Calculated properties

r2SCAN predicts that sodium chromate(VI) (Na<sub>2</sub>CrO<sub>4</sub>) (space group #63) has a m<sub>e</sub>* (DOS) of 6.7 m₀, a CB effective density of states at 300 K of 4.4e+20 per cm³, a gap to the next-higher conduction band of 0.00 eV, a m<sub>h</sub>* of 4.0 m₀, a valence band DOS mass of 3.9 m₀ and a N<sub>V</sub> (300 K) of 1.9e+20 per cm³.